Task: estimate the HSE06@PBE result for SnCdO3 (C2/m) (+2% biaxial strain in the (010) plane, other dimensions held).
Answer: computed E_gap 1.84 eV
In experiments on unstrained SnCdO3 (perovskite), the band gap is 3.0 eV.

Task: estimate the LDA result for ScTlNa2Br6 (Fm-3m) (at 8 GPa).
Answer: computed E_gap 0.88 eV

Task: estimate the PBE result for ZrSnO3 (Pm-3m).
Answer: computed E_gap 1.77 eV

Task: estimate the PBE+D3(BJ) result for GaIn3Se3S (P3m1) (-1.5% biaxial strain in the (0001) plane).
Answer: computed E_gap 0.74 eV